Cr1 Ta4 W1 (P4/mmm, #123); HSEsol (remark: without LO-TO splitting); maximum zone-center phonon frequency (no LO-TO splitting): 255 cm^-1
L21 NbRu₂Al, -1.6% uniaxial strain along [001]; r2SCAN (remark: without LO-TO splitting); maximum zone-center phonon frequency (no LO-TO splitting): 321 cm^-1
YTeCl (P4/nmm); r2SCAN; average electron effective mass: 0.41 m_e
TaAu5 (C2/m), at 3 GPa; r2SCAN; longest Au bond length in the first coordination shell: 3.133 Å; volumetric change: -1.844 %
PtAuCuZn (Pmmm); SevenNet-l3i5 (machine-learned potential); formation enthalpy: -0.3 eV per atom
Au1 Cu1 (P3̄m1, #164), on the lattice of PtAu; r2SCAN+SOC; electronic DOS in a window of about ±0.2 eV centered on the Fermi energy: 0.300 states/eV per atom; mean magnitude of the group velocity on the Fermi surface: 10.81 10⁵ m/s
Ag2 Br1 Cs3 (P4/mmm, #123); rev-vdW-DF2; bulk elastic modulus: 11 GPa
Ge1 I6 Tl1 Y1 (P312, #149); PBEsol; C13: 10.81 GPa; C33: 14.66 GPa; C44: 6.96 GPa; Poisson's ratio (Hill): 0.332; longitudinal acoustic velocity (polycrystalline average): 2.117 km/s; polycrystalline shear wave velocity: 1.062 km/s
Mg2Ge2P3As (C2); vdW-DF3-opt1; theoretical E_gap: 1.3 eV
Mo1 Nb1 W4 (C2/m, #12), +3% uniaxial strain along [010]; MACE-MPA-0 (machine-learned potential); strain energy per atom: 13.63 meV/atom; uniaxial stress (+ tensile, − compressive): 8.834 GPa
Ag1 Al1 B4 (Immm, #71); SevenNet-l3i5 (machine-learned potential) (remark: without LO-TO splitting); maximum zone-center phonon frequency (no LO-TO splitting): 831 cm^-1
C15 YIr2 (Fd-3m); PBEsol+SOC; electronic DOS in a window of about ±0.2 eV centered on the Fermi energy: 0.738 states/eV per atom
Ge5 S2 Te3 (Cm, #8); TPSS (remark: doubtful: it includes the strain energy of another functional's geometry); formation enthalpy: -0.2 eV per atom
Co1 F6 Na1 (R3̄, #148); BLYP+SOC; net spin moment: 0.2 Bohr magnetons per atom
Bi2 Cl1 In1 Se2 Te2 (Cm, #8); r2SCAN (remark: doubtful: it relaxed to a cell whose proportions differ from the given one's by over 8%); bulk elastic modulus: 24 GPa
Ge5 S1 Se2 Te2 (R3m, #160); HISS (remark: doubtful: it relaxed to a cell whose proportions differ from the given one's by over 8%); theoretical E_gap: 0.8 eV